intermetallic Sc5RhIn4 (P4/mmm) | hybrid DFT (HSE06) | calculated electronic band gap 0.00 eV
Zr4Rh3Co (Pm) | DFT (PBEsol) | calculated electronic band gap 0.00 eV